Calculated properties

Compound & Symmetry & System & Method & Remark & Result \\
\hline
OH-terminated amorphous HfO$_{2}$ (6.7 OH nm⁻²) & - & reaction O-[C6H11]* + Hf(NMe2)4 → O-Hf(NMe2)3* + [C6H11]NMe2 (Hf(NMe2)4 = tetrakis(dimethylamido)hafnium) at a full inhibitor layer of 3-hexyne (bound by hexyne + H* → C6H11*; 2.5 per nm²), less one molecule per cell,, simulation cell cross-section 1.19 nm² & optB88-vdW//r²SCAN+rVV10 & not checked against measurements; one patch of a glass that a learned potential made & reaction energy to the adsorbed products, relative to the separated reactants -1.77 eV \\
cubic scandium trialuminide & #221 & freestanding NW (wire axis ∥ [100], D = 0.92 nm), wire stoichiometry Al$_{12}$Sc$_{4}$, 16 atoms in the 1D unit cell, temperature 300 K, axial current flow & RPBE on rescaled r²SCAN geometries & not checked against measurements; very sensitive to the Fermi level & conductance in the ballistic limit 2.72 G₀; G$_{ballistic}$/A 0.307 ×10¹⁵ S/m²; ballistic conductance per unit area relative to bulk 0.535; fraction of bulk conductivity at the same constant scattering time 0.243 \\
clean (100)-oriented TiN surface & - & reaction HexSH → C6H13S* + H* (by S-H scission, on the surface's metal atoms; HexSH = hexanethiol), A = 1.16 nm², P = 10 Pa & transition-state theory on r²SCAN+rVV10 & this method missed its lab check on sticking probabilities; a structure isn't fully relaxed; crowded by its periodic images; with estimated vibrations & Arrhenius E$_{a}$ of the reaction from the adsorbed state at 250 °C 0.47 eV; log10(A / s⁻¹) for the reaction from the adsorbed state at 250 °C 12.8; base-10 logarithm of the unimolecular rate constant from the adsorbed state in s⁻¹ at 250 °C 8.2; log10 of the rate constant of the reverse reaction in s⁻¹ at 250 °C 4.1; log10 of the reactive sticking probability at 250 °C 0.0 \\
self-trapped-hole peroxide state (q = +2) in amorphous In$_{2}$O$_{3}$ & - & at most a few Å from an O site at E$_{VBM}$, starting coordination 4 × In (r = 2.14, 2.21, 2.31, 2.31 Å) & DFT-HSE06 & a learned potential made the glass; not checked against measurements, and a related check on crystals missed; one site in one model & (0/+2) level's depth below the conduction band minimum 1.04 eV; (0/+2) level relative to the valence band maximum 0.88 eV \\
Σ13 (111) twist grain boundary in fcc Cu & - & - & PBEsol + Landauer transport & the same calculation in r2SCAN missed its lab check & RA 0.117 fΩ m²; mean electron reflection probability 11.6 %; Landauer conductance per unit area 0.9860 ×10¹⁵ S/m² \\
cluster of 5 W atoms on Mo(110) & - & unreacted on the surface & DFT-PBEsol & the same calculation in r2SCAN+rVV10 missed its lab check & energy of the heaped or upright form less the flat-lying form 1.57 eV \\
polar orthorhombic (Pca21) ZrO2 with Ca on 3.12% of the cation sites, compensating vacancies on 1.56% of the O sites and uncompensated vacancies on 3.12% of the O sites & - & stress-free, one quasi-random Zr31CaO61 cell, single domain, axis 1 the long one and 3 along the polarization as counted from fluorite & DFT-HSE06 & not checked against measurements & elastic stiffness coefficient c11 (Voigt notation) 330 GPa; elastic stiffness coefficient c22 (Voigt notation) 377 GPa; elastic stiffness coefficient c33 (Voigt notation) 373 GPa; elastic stiffness coefficient c23 (Voigt notation) 128 GPa; elastic stiffness coefficient c13 (Voigt notation) 104 GPa; elastic stiffness coefficient c12 (Voigt notation) 132 GPa \\
the gas-phase reaction B(NEtMe)3 + H2S → B(NEtMe)2(SH) + HNEtMe & - & - & transition-state theory on ωB97M-V//PBE0-D3(BJ) & not checked against measurements; the barrier from the reactants' complex may be much higher & base-10 logarithm of the per-molecule reaction rate in s⁻¹ at 200 °C and p(co-reactant) = 100 Pa -6.2; base-10 logarithm of the per-molecule reaction rate in s⁻¹ at 300 °C and p(co-reactant) = 100 Pa -4.7; base-10 logarithm of the per-molecule reaction rate in s⁻¹ at 400 °C and p(co-reactant) = 100 Pa -3.7 \\